Calculations on Y2TcS4 in Cmc21 with r2SCAN+rVV10 yield a mass density of 4.84 g cm⁻³, an energy relative to competing phases of 157 meV/atom and an energy of cohesion of 5.68 eV per atom.
Calculations on ZrCuSn in Pnma with r²SCAN yield a mass density of 8.12 g cm⁻³, an energy relative to competing phases of -28 meV/atom, an energy of cohesion of 4.71 eV per atom and a N(E_F) of 0.38 per eV per atom.